First-principles data

formula, space group, theory, result
TiV₂Rh₉, No. 123, DFT-r2SCAN, "ωp 5.30 eV; square root of the mean-square Fermi velocity 5.16 ×10⁵ m/s; electrical resistivity times electron MFP 9.54 ×10⁻¹⁶ Ω m²; lowest Drude plasma frequency 5.02 eV; ωp,max 5.44 eV; resistivity × MFP along the best axis 8.88 ×10⁻¹⁶ Ω m²"
CsUBr₅, No. 15, r2SCAN+U, electron effective mass m* 34.00 m_0
CaPdF4, I4/mcm, GW (G0W0 from r2SCAN), theoretical electronic band gap 4.91 eV
RbAmO2, P63/mmc, DFT-r2SCAN, mean Bader charge on rubidium atoms 0.80 e; mean Bader charge on americium atoms 1.96 e; mean Bader charge on oxygen atoms -1.38 e